Computed values

| Formula | Symmetry | Functional | Enthalpy of formation [eV per atom] | expt. |
|---|---|---|---|---|
| YBO3 | R-3c, No. 167 | r2SCAN | -3.35 | - |
| Ba3Al6Si2O16 | C2, No. 5 | PBEsol | -3.04 | - |
| BaCdOS | P6_3mc, No. 186 | r2SCAN | -1.90 | - |
| Mg5ZnSb4 | P3m1, No. 156 | r2SCAN | -0.41 | - |
| ZrNb3V7Mo | R3m | r2SCAN | -0.05 | - |
| Na2Cd3SnO6 | P3112 | r2SCAN | -1.56 | - |
| Y2WO6 | P2_12_12_1, No. 19 | r2SCAN | -3.31 | Y2WO6 (P2/c): formation enthalpy -2929 kJ/mol |
| TiZnGe | Cmcm, No. 63 | r2SCAN | -0.32 | - |